First-principles data

orthorhombic Ba3HfTi2O9 (Pmm2), (001) biaxial strain, ε_∥ = +1.6%, ε_⊥ = 0; DFT (PBE) (remark: doubtful); direction-averaged hole mass m_h (harmonic mean): 1.341 m_0
rhombohedral Zr3Sn3N8 (R-3m); WC (remark: doubtful); direction-averaged hole mass m_h (harmonic mean): 0.791 m_0
trigonal SnMgSeTe (P3m1), with the lattice vectors of PbMgSeTe; GLLB-SC; direction-averaged hole mass m_h (harmonic mean): 0.494 m_0
orthorhombic PbTiO4 (Cmmm), (001) biaxial strain, ε_∥ = +2.4%, ε_⊥ = 0; DFT (PBEsol); direction-averaged hole mass m_h (harmonic mean): 1.873 m_0